{"formula": "Ta3NbAsN3", "sg": "Cm", "xc": "optB88-vdW", "remark": "doubtful: it includes the strain energy of another functional's geometry", "formation energy [eV per atom]": -0.98}
{"formula": "RaSnCl6", "sg": "R-3", "xc": "DFT-r2SCAN", "formation energy [eV per atom]": -1.81}